Calculated properties

Task: estimate the PET-OMat-S+D3(BJ) (machine-learned potential) result for K2TiBr6 (potassium hexabromotitanate(IV)) (I4/m, no. 87) (remark: without LO-TO splitting).
Answer: highest phonon wavenumber at q = 0 (without LO–TO splitting) 246 1/cm

Q: What does TASK give for CaPb2Te3 (Immm, no. 71) (on the lattice of CaSn2Te3) (remark: doubtful)?
A: The electron effective mass m* is 0.17 m_0.

Task: estimate the r2SCAN result for Nb5Ag2 (I4/mmm, no. 139) (-2.4% biaxial strain in the (110) plane).
Answer: a-axis lattice constant 3.362 angstrom, lattice parameter c 21.57 angstrom, mass density 9.276 g/cm³, average distance from each atom to its closest neighbor 2.743 angstrom, smallest first-neighbour distance of silver 2.723 angstrom and maximum first-shell Ag–neighbour separation r_max 3.362 angstrom

Q: What does r2SCAN give for TlYbSe2 (P6_3/mmc, no. 194)?
A: The average volume per atom is 28.1 Å³/atom.

Q: What does rVV10 give for PbSnS2 (Amm2, no. 38) (-1% biaxial strain in the (001) plane)?
A: The electron effective mass m* is 0.24 m_0.

Q: What does PET-MAD-S 1.6 (machine-learned potential) give for Ag8Ge (I4/mmm, no. 139)?
A: The compression modulus is 87 GPa.

Q: What does r2SCAN+D3(BJ)-ATM give for C8H6F3NO (P-1, no. 2) (at 4.5 GPa)?
A: The calculated energy gap is 3.30 eV.

Task: estimate the r2SCAN+rVV10 result for InYGa (P-62m).
Answer: average DOS within approximately ±0.2 eV of the Fermi level 0.600 states/eV per atom

Q: What does r2SCAN give for MgMoN2 (P6_3/mmc, no. 194)?
A: The optical transition energy (median) is 4.877 eV.

Task: estimate the PET-MAD-S 1.6 (machine-learned potential) result for Ag3TlGa2Se6 (I-4, no. 82) (remark: without LO-TO splitting).
Answer: highest phonon wavenumber at q = 0 (without LO–TO splitting) 245 1/cm

Task: estimate the mBEEF result for PbHg2Te3 (P-3m1, no. 164).
Answer: average DOS within approximately ±0.2 eV of the Fermi level 0.336 states/eV per atom

Q: What does PBEsol give for Sc2O3 (scandium sesquioxide) (P6_3/mmc, no. 194) (on the lattice of Ga2O3)?
A: The average distance from each atom to its closest neighbor is 1.946 angstrom and the mean first-shell distance at the Sc site is 1.986 angstrom.

Q: What does PBEsol give for SrLaAgSe3 (C2/m, no. 12) (-0.75% biaxial strain in the (010) plane)?
A: The average volume per atom is 26.7 Å³/atom.

Q: What does PBEsol give for Y3AlO6 (R3) (at 9 GPa)?
A: The calculated direct band gap is 4.636 eV.

Task: estimate the HSE06 result for Ba2AsH (P4/nmm, no. 129).
Answer: compression modulus 35 GPa

Q: What does HSE06 give for CrIrGa (P3m1, no. 156)?
A: The average DOS within approximately ±0.2 eV of the Fermi level is 0.286 states/eV per atom, the spin polarisation near the Fermi level is 41.21 %, the Hill shear modulus is 68.46 GPa, the modulus of elasticity (Hill average) is 182.5 GPa, the single-crystal elastic constant C11 is 312.6 GPa and the single-crystal elastic constant C12 is 163.5 GPa.